Calculated properties

Calculations on Cu2AlTe3 in Imm2 with r²SCAN yield a bulk modulus of 57 GPa.